Relaxed structures from a DFT study of an As vacancy near the interface of Al2O3 on Ga-terminated GaAs(001)

They can include metastable forms and reference structures, such as a clean host or a free molecule. Learned potentials proposed many of the starting structures, and made any amorphous part.

A periodic cell (Al112As95Ga112H4O190, charge +3), relaxed in HSE06:
513
Lattice="11.3358 11.3358 0 -11.3358 11.3358 0 -0.0466 0.1965 31.2178" pbc="T T T"
Ga -2.673 8.697 0.138
Ga 8.663 8.696 0.135
O 1.722 4.084 0.248
Ga -8.765 8.824 0.21
Ga 2.567 8.823 0.206
Ga -3.174 14.084 0.235
Ga 8.163 14.088 0.231
O 1.721 15.422 0.245
Ga -11.2 11.252 0.297
Ga 0.132 11.253 0.301
Ga -5.539 16.837 0.299
Ga 5.8 16.843 0.301
Ga -6.072 11.808 0.469
Ga 5.263 11.81 0.465
Ga 2.863 2.901 0.957
Ga 2.86 14.241 0.957
As -1.525 4.297 1.366
As -1.52 15.63 1.371
As 1.252 7.156 1.454
As -4.272 7.27 1.474
As 7.067 7.263 1.47
As 1.255 18.488 1.458
As 9.895 10.048 1.724
As -7.237 10.057 1.691
As -1.445 10.053 1.726
As 4.094 10.061 1.687
As 4.37 4.442 1.938
As -9.995 12.667 1.905
As 1.34 12.672 1.907
As -4.372 12.802 1.859
As 6.96 12.809 1.856
As 4.367 15.782 1.937
Ga -0.11 2.978 2.95
Ga -2.871 5.749 2.888
Ga -2.876 17.074 2.889
Ga 2.682 5.84 2.995
Ga -0.047 8.529 3.028
Ga -5.726 8.61 2.981
Ga 5.597 8.597 2.955
Ga -0.117 14.307 2.969
Ga 2.69 17.184 3.011
Ga -0.038 19.867 3.03
Ga 8.457 11.392 3.149
Ga -2.888 11.382 3.172
Ga -8.543 11.351 3.28
Ga 2.788 11.35 3.279
Ga -5.639 14.298 3.305
Ga 5.699 14.309 3.303
As 1.327 4.351 4.428
As -1.49 7.125 4.431
As -7.175 7.229 4.445
As 4.159 7.225 4.436
As 1.329 15.689 4.438
As -1.48 18.451 4.431
As -1.487 1.565 4.481
As -4.209 4.447 4.544
As -4.336 9.96 4.513
As 6.999 9.96 4.481
As -1.49 12.9 4.491
As -4.191 15.758 4.548
As 1.312 9.931 4.561
As -7.126 12.844 4.603
As 4.203 12.854 4.602
As 1.333 21.247 4.566
Ga 5.571 5.768 5.838
Ga 8.433 8.542 5.836
Ga -0.046 0.118 5.859
Ga 2.734 2.949 5.903
Ga -2.843 2.986 5.923
Ga -0.067 5.75 5.874
Ga -5.743 5.817 5.876
Ga -2.894 8.539 5.887
Ga 2.753 8.558 5.928
Ga -0.087 11.436 5.894
Ga 5.642 11.402 5.916
Ga 2.733 14.29 5.925
Ga -0.062 17.084 5.895
Ga -8.536 8.578 5.966
Ga -5.702 11.409 5.963
Ga -2.862 14.277 5.962
As 1.348 1.499 7.34
As 4.19 4.356 7.307
As 7.05 7.137 7.325
As -4.329 7.18 7.347
As 1.342 7.154 7.345
As -1.49 9.999 7.303
As 9.881 9.95 7.285
As 4.162 10.051 7.345
As 1.334 12.841 7.34
As 7.005 12.889 7.33
As 4.19 15.712 7.308
As 1.359 18.489 7.346
As -1.452 4.358 7.369
As -7.133 10.005 7.372
As -4.289 12.852 7.355
As -1.448 15.681 7.368
Ga 5.295 8.283 8.48
Ga 8.762 11.713 8.452
Ga 2.75 5.723 8.731
Ga -0.081 8.598 8.743
Ga -2.875 11.413 8.746
Ga -5.746 14.254 8.739
Ga -0.043 2.933 8.754
Ga -2.9 5.77 8.755
Ga -5.715 8.604 8.788
Ga -8.545 11.431 8.764
Ga 2.709 11.415 8.791
Ga -0.075 14.239 8.784
Ga 5.609 14.339 8.766
Ga -2.915 17.025 8.786
Ga 2.801 17.111 8.764
Ga 0.004 19.952 8.773
As 4.165 12.88 10.134
As 1.372 15.674 10.131
As -1.464 18.498 10.13
As 1.365 4.327 10.168
As -4.318 4.374 10.209
As 4.139 7.15 10.24
As -7.149 7.201 10.203
As -1.499 7.194 10.171
As -9.935 10.005 10.221
As -4.284 10.025 10.171
As 1.321 10.004 10.218
As -7.133 12.839 10.179
As -1.48 12.811 10.203
As 9.88 12.836 10.248
As -4.319 15.631 10.207
Ga -0.05 5.778 11.538
Ga 2.764 2.905 11.571
Ga 5.622 5.734 11.601
Ga -5.728 5.819 11.632
Ga -2.901 8.613 11.612
Ga -11.319 11.421 11.643
Ga -5.688 11.425 11.592
Ga -2.922 14.178 11.64
Ga 2.723 14.285 11.597
Ga 8.396 14.26 11.614
Ga -0.006 17.08 11.565
Ga 2.71 8.597 11.661
Ga -0.068 11.438 11.667
Ga 2.801 19.923 11.695
Ga 5.331 11.738 11.895
Ga -2.587 19.63 11.923
As -1.432 4.321 12.926
As -1.433 15.643 12.918
As 4.147 4.345 12.958
As -7.067 10.041 13.042
As 4.152 15.697 12.955
As 1.389 1.537 13.063
As 1.321 7.122 13.054
As 6.937 7.243 13.061
As -4.346 7.269 13.053
As -1.462 9.976 13.059
As 4.233 9.982 13.055
As -4.341 12.793 13.11
As 7.045 12.838 13.141
As 1.374 12.869 13.057
As 1.341 18.464 13.055
As -1.407 21.352 13.098
Ga -2.842 5.775 14.249
Ga -2.827 17.072 14.27
Ga -0.05 2.992 14.448
Ga -8.431 11.496 14.45
Ga -5.845 14.281 14.412
Ga 2.784 5.707 14.457
Ga -0.037 8.588 14.509
Ga -2.901 11.313 14.511
Ga 2.86 11.507 14.474
Ga -0.056 14.325 14.461
Ga 5.47 14.332 14.452
Ga 2.79 17.045 14.475
Ga -5.783 8.624 14.611
Ga 8.435 11.301 14.557
Ga 0.022 19.908 14.552
Ga 5.556 8.634 14.67
As -4.335 4.468 15.595
As -4.353 15.787 15.588
As -1.496 7.05 15.837
As 1.581 9.948 15.797
As -9.726 9.967 15.804
As -1.462 12.83 15.803
As 9.881 12.836 15.807
As -1.49 18.381 15.836
As 3.989 7.219 15.902
As 4 18.561 15.903
As 1.368 4.319 15.964
As -7.217 12.99 16
As 4.114 12.99 16
As 1.367 15.652 15.967
As -4.247 9.958 16.097
As 7.093 9.956 16.128
Ga -3.107 14.235 16.906
Ga 8.225 14.24 16.905
Ga -11.101 11.528 16.99
Ga 0.226 11.532 16.988
Ga -5.728 5.845 17.06
Ga 5.61 5.842 17.051
Ga -5.513 11.743 17.245
Ga 0.166 5.986 17.343
Ga 5.817 11.758 17.254
Ga 0.178 17.316 17.349
Ga -3.137 8.024 17.364
Ga -3.123 19.333 17.378
Ga 2.383 2.721 17.63
Ga 2.367 14.062 17.639
Ga 2.636 19.935 17.746
Ga 2.623 8.615 17.758
O 0.893 7.697 17.914
O -4.331 13.122 17.886
O 7.007 13.122 17.887
O 0.895 19.027 17.913
O -4.681 7.171 17.963
O 6.653 7.173 17.957
H -6.327 16.096 18.013
H 5.014 16.091 18.021
O -10.039 12.569 18.192
O 1.296 12.568 18.191
O -0.158 10.409 18.433
O -0.162 21.743 18.434
O -2.62 3.696 18.461
O -2.625 15.038 18.461
O -7.024 8.398 18.65
O 4.31 8.405 18.641
O -6.542 11.245 18.7
O 4.794 11.253 18.704
Al -0.25 8.708 18.828
Al -0.239 20.043 18.832
O -0.077 5.08 18.925
O -1.921 8.011 18.867
O -0.079 16.416 18.93
O -1.912 19.339 18.871
O 2.837 3.887 19.006
O 2.834 15.223 19.009
O -9.006 9.981 19.224
O 2.334 9.987 19.226
Al -3.794 13.772 19.51
Al 7.546 13.773 19.513
Al -5.529 7.618 19.564
Al 5.803 7.619 19.562
Al -10.215 11.288 19.574
Al 1.118 11.289 19.574
Al -1.305 3.878 19.694
Al -1.309 15.214 19.694
Al -7.291 9.754 19.807
Al 4.051 9.758 19.808
Al 1.377 4.759 20.145
Al -6.129 12.132 20.128
Al 5.208 12.136 20.136
O -4.956 15.118 20.074
O 6.385 15.116 20.076
Al -6.957 15.382 20.103
Al 4.38 15.387 20.104
O 4.908 6.051 20.216
Al 1.376 16.094 20.151
O 4.907 17.383 20.222
O -2.199 2.306 20.312
O 1.879 6.605 20.292
O -4.417 12.098 20.319
O 6.921 12.099 20.319
O -2.203 13.643 20.31
O 1.877 17.939 20.294
O 0.344 3.174 20.353
O -4.003 6.907 20.406
O -5.268 9.315 20.431
O 6.068 9.318 20.423
O 0.341 14.509 20.353
O -4.003 18.244 20.401
Al -2.466 7.689 20.594
O -0.027 8.601 20.595
Al -2.464 19.021 20.599
O -0.026 19.935 20.599
O -6.988 13.572 20.707
O 4.348 13.576 20.711
Al -4.107 5.196 20.814
O -0.44 11.278 20.779
O 10.897 11.276 20.779
Al -4.11 16.532 20.812
O -2.295 4.916 20.862
O -2.298 16.255 20.863
O -9.481 12.222 21.003
O 1.854 12.223 21.002
Al 3.463 6.691 21.053
O -2.606 9.37 21.11
O 8.731 9.368 21.108
Al 3.462 18.027 21.055
O -7.482 8.438 21.163
O 3.859 8.437 21.159
Al -4.01 10.504 21.209
Al 7.328 10.504 21.207
O -7.059 11.022 21.189
O 4.277 11.024 21.192
O 3.07 4.656 21.282
O 3.066 15.991 21.284
Al 0.567 7.077 21.419
Al -1.601 12.461 21.356
Al 9.738 12.46 21.357
Al 0.568 18.412 21.422
O 0.297 5.299 21.648
Al -0.943 9.802 21.602
Al -0.943 21.137 21.604
Al 0.896 2.208 21.672
Al 0.893 13.543 21.673
O 0.295 16.633 21.651
Al -7.955 12.526 21.836
Al 3.378 12.53 21.839
O -1.452 7.14 22.051
O -1.453 18.475 22.055
O -2.771 11.575 22.226
O 8.567 11.573 22.226
Al -6.311 9.263 22.268
Al 5.023 9.265 22.27
Al -1.351 5.266 22.397
Al -1.353 16.601 22.4
O -4.584 5.199 22.526
O -4.586 16.536 22.525
O -0.57 1.847 22.619
O -0.573 13.183 22.619
O 2.169 2.731 22.818
O -4.866 10.323 22.843
O 6.471 10.322 22.841
O 2.168 14.065 22.818
O 3.545 6.556 22.918
O 3.545 17.89 22.92
Al 2.979 4.475 23.04
O 1.05 7.684 23.021
O -5.293 7.867 23.042
O 6.043 7.868 23.041
Al 2.98 15.811 23.041
O 1.05 19.019 23.024
O -2.317 3.854 23.313
Al -5.946 6.181 23.335
Al 5.388 6.182 23.335
O -0.589 9.684 23.331
O -4.663 13.441 23.267
O 6.674 13.44 23.266
O -2.319 15.191 23.314
O -0.589 21.019 23.333
O -7.349 12.182 23.465
O 3.987 12.182 23.466
Al -4.11 15.127 23.51
Al 7.228 15.126 23.51
O -7.613 9.399 23.606
O 3.721 9.399 23.605
O -6.709 15.713 23.622
O 4.627 15.712 23.622
Al -0.685 7.621 23.832
Al 2.643 7.918 23.802
Al -3.675 11.678 23.759
Al 7.662 11.678 23.759
Al -0.685 18.956 23.835
Al 2.644 19.253 23.803
Al -1.498 2.457 24.002
O -0.703 5.825 24.024
Al -1.5 13.793 24.002
O -0.704 17.16 24.026
Al -4.193 8.853 24.097
Al 7.143 8.852 24.097
O -9.846 12.013 24.276
O 1.489 12.013 24.275
Al -5.999 12.947 24.28
Al 5.338 12.948 24.28
Al 0.38 10.658 24.478
Al -8.256 10.89 24.46
Al 3.079 10.89 24.46
Al 0.381 21.994 24.479
Al 1.534 2.56 24.613
O 2.022 4.431 24.556
O -3.091 10.185 24.569
O 8.245 10.184 24.569
Al 1.534 13.895 24.613
O 2.021 15.766 24.556
O -2.56 7.808 24.685
O -2.56 19.144 24.686
O -2.577 12.727 24.839
O 8.76 12.727 24.838
O -0.179 3.08 24.955
O 1.765 9.682 25.015
O -0.179 14.415 24.955
O 1.765 21.017 25.015
O -6.034 6.279 25.085
O 5.301 6.28 25.085
O -4.912 11.828 25.213
O 6.425 11.827 25.212
O -4.522 15.544 25.155
O 6.815 15.543 25.155
Al -0.463 4.8 25.392
Al -6.33 15.788 25.411
Al 5.007 15.788 25.411
Al -0.464 16.134 25.393
O 2.318 7.177 25.471
Al -1.853 9.38 25.503
O -6.66 13.981 25.514
O 4.678 13.98 25.515
O 2.319 18.513 25.472
Al -1.853 20.716 25.504
O -0.316 8.171 25.573
O -5.219 8.948 25.626
O 6.117 8.949 25.625
O -0.316 19.506 25.574
O -0.728 10.774 25.827
O -0.728 22.11 25.828
O -7.345 11.389 25.936
O 3.991 11.389 25.937
Al 2.241 5.455 26.008
Al 2.241 16.79 26.009
Al 1.332 8.459 26.232
Al 1.333 19.794 26.232
O -1.941 5.126 26.327
Al -5.479 7.328 26.346
Al 5.857 7.328 26.346
O -1.941 16.461 26.327
O 2.025 2.292 26.373
Al -5.687 10.517 26.367
Al 5.65 10.517 26.366
Al -3.548 12.487 26.415
Al 7.789 12.487 26.414
O 2.025 13.627 26.372
Al -2.37 7.093 26.498
Al -2.37 18.429 26.498
O 3.748 4.864 26.644
Al -7.633 13.059 26.596
Al 3.703 13.06 26.596
O 3.749 16.199 26.643
Al -3.729 4.568 26.705
O 0.625 5.225 26.731
Al -3.73 15.904 26.704
O 0.625 16.56 26.732
O -3.991 6.499 26.819
O -3.991 17.835 26.819
O -3.413 14.115 27.037
O 7.923 14.115 27.036
O -2.457 8.904 27.097
O -2.457 20.24 27.097
O -6.726 7.23 27.584
O 4.61 7.23 27.584
Al -0.803 11.082 27.554
Al 10.534 11.081 27.554
O -4.663 11.494 27.612
O 6.673 11.494 27.611
Al 0.861 2.292 27.77
O 2.088 9.013 27.753
O -6.502 9.833 27.845
O 4.835 9.833 27.844
O -2.269 12.013 27.801
O 9.068 12.012 27.801
Al 0.86 13.629 27.769
O -5.288 15.863 27.788
O 6.048 15.863 27.787
O 2.088 20.349 27.753
O -0.659 3.157 27.986
O -1.383 6.909 27.989
O -10.643 11.887 28.023
O 0.693 11.887 28.023
O -0.66 14.493 27.986
O -1.383 18.245 27.988
Al -0.926 5.168 28.078
Al -0.928 16.503 28.079
O -6.985 13.013 28.21
O 4.35 13.013 28.21
Al 4.508 5.533 28.252
Al 4.508 16.87 28.251
Al -2.32 2.658 28.418
Al -7.588 8.538 28.386
Al 3.748 8.539 28.385
Al -2.321 13.992 28.419
O -0.325 9.696 28.508
O -0.325 21.031 28.509
O -2.706 4.511 28.739
Al -1.671 8.54 28.749
O -2.705 15.846 28.74
Al -1.67 19.874 28.748
Al -6.491 11.318 28.752
Al 4.844 11.318 28.751
Al -9.908 10.353 28.902
Al 1.426 10.355 28.901
O 1.857 2.825 29.12
O 3.061 5.348 29.141
O 1.857 14.162 29.119
O 3.058 16.686 29.137
Al -3.638 11.455 29.202
Al 7.698 11.455 29.201
Al -4.381 4.868 29.268
O -8.305 11.285 29.279
O 3.03 11.285 29.279
Al -4.379 16.203 29.268
Al -8.198 13.044 29.518
Al 3.137 13.045 29.518
O 0.108 5.34 29.569
O 0.106 16.677 29.569
O -5.638 6.044 29.718
O 5.7 6.044 29.718
O -2.912 9.843 29.709
O 8.423 9.843 29.709
Al 1.718 4.563 29.787
Al 1.717 15.9 29.784
O -3.038 13.185 29.873
O 8.298 13.186 29.872
O -7.819 8.466 30.063
O 3.519 8.467 30.064
O -5.322 11.453 30.077
O 6.013 11.454 30.075
H -0.574 0.973 30.404
H -0.567 12.316 30.406
O -1.552 7.721 30.46
O -1.552 19.056 30.46
O 1.178 10.15 30.691
O 1.179 21.484 30.692
O -4.425 15.57 30.908
O 6.909 15.572 30.908
O -7.404 13.3 31.048
O 3.93 13.3 31.048
Ga -0.478 6.257 31.107
Ga -0.477 17.592 31.109
